Calculated properties

When a Ga atom (bonded to 5 O; 3.91 Å from the defect) at an O vacancy holding two H (charge +2; as one H on metal and a hydroxyl; the missing O was bonded to 1 In, 2 Ga and 1 Zn; nearest metals Ga at 1.8 Å, Ga at 2.3 Å, In at 2.4 Å, Zn at 2.8 Å and Ga at 3.4 Å) in a-InGaZnO (In:Ga:Zn = 2:3:1) is calculated with r2SCAN meta-GGA (remark: not checked against measurements; a learned potential made the glass; without the cell's charged background, about 0.2 eV higher per unit of positive charge; with the core hole its sign may differ), the Ga 1s XPS binding energy shift (initial-state approximation) referenced to the mean of all Ga sites in the defect-free film is -0.34 eV and the Ga 1s binding energy shift in the initial-state approximation, relative to the same atom without the defect is 0.17 eV.
We ran harmonic transition-state theory on optB88-vdW//rev-vdW-DF2 on the reaction RhF6* → RhF5* + F* on Rh(111) precovered with 9.9 F per nm² (1.01 nm² cell) (remark: the same calculation in rev-vdW-DF2 missed its lab check on clean surfaces' barriers; may be too fast, as any rise to the separated fragments isn't counted) and found that its base-10 logarithm of the forward reaction rate constant in s⁻¹ at 200 °C is -0.8, its base-10 logarithm of the forward reaction rate constant in s⁻¹ at 300 °C is 1.6 and its base-10 logarithm of the forward reaction rate constant in s⁻¹ at 400 °C is 3.3.